Calculated properties

At the r2SCAN+rVV10 level, Cd5S4Te (I-4) shows a theoretical minimum direct band gap of 1.310 eV. Experimentally, CdS0.8Te0.2 (alloy, wurtzite, P63mc) has an optical gap of 2.0 eV (film, direct allowed transition, optical transmission).

At the PET-OMAD-S+D3(BJ) (machine-learned potential) level, AuBr5C3ClN (P21/m, #11) shows a minimum optical phonon frequency ω_min at the Γ point (imaginary modes negative) of 18.60 cm^-1.

According to PET-OMat-S (machine-learned potential), InLiS (R-3m, #166) has a ΔHf of -0.41 eV per atom.

According to HSE06+D3, C6H17SbN2O5 (P-1, #2) has a V/N of 8.6 Å³ per atom.

According to GGA-PBEsol, In2OS5Si2 (Cm, #8) (remark: doubtful) has a total (electronic + ionic) dielectric constant of 14.0.

At the GGA-PBEsol level, MgSe4Zn3 (P-43m, #215) shows a lattice constant a of 5.713 angstrom, a crystallographic density Dx of 4.776 g/cm3 and an average nearest-neighbor distance of 2.463 angstrom.

At the HSE06+D3 level, C2H6Zn (P21/c, #14) (remark: doubtful: two programs disagree under rVV10) shows a V/N of 10.0 Å³ per atom.

According to TASK, O5Pb3Si (I4/mcm, #140) has a theoretical minimum direct band gap of 3.127 eV.

According to rigid-ion Morse (force field), Mg4O8SiSn (P3m1, #156) (ε_[1-100] = +1%, uniaxial) has a V/N of 11.6 Å³ per atom.

According to r2SCAN meta-GGA, CaO6SrTi2 (I-42m, #121) has a crystallographic density Dx of 4.567 g/cm3, an average nearest-neighbor distance of 2.069 angstrom, a lattice constant a of 5.443 angstrom, a c-axis length of 7.842 angstrom and an average nearest-neighbor distance at the 6-coordinate Ti site of 1.957 angstrom.

At the DFT-LDA level, CoPt2Sc3 (P4/mmm, #123) shows a magnetic moment per atom of 0.03 μB per atom.

At the MN15-L level, CV2 (P-3m1, #164) (remark: doubtful) shows a ⟨vF⟩ of 2.439 10⁵ m/s.

At the MS-PBEl level, Rh7Sn3 (C2/m) (+3% uniaxial strain along [010]) shows an electronic DOS in a window of about ±0.2 eV centered on the Fermi energy of 0.629 states/eV per atom.

At the SevenNet-l3i5+D3(BJ) (machine-learned potential) level, Br6C18 (Fdd2, #43) (remark: without LO-TO splitting) shows a highest-frequency Γ mode without LO–TO splitting of 2100 cm^-1.

According to r2SCAN meta-GGA, SeW2 (C2/m, #12) has a ΔHf of 0.11 eV per atom.

At the HSE06+D3 level, C4H20B4Cl2N2O6 (P-1, #2) shows a theoretical band gap of 5.41 eV.